{"formula": "Ti₅Ru₃", "sg": "P4/mmm", "xc": "WC", "density of states within about 0.2 eV of the Fermi level [states/eV per atom]": 0.726}
{"formula": "DyIrInGa₄", "sg": "P4/mmm", "xc": "PBEsol", "net moment [μB per atom]": 0.66}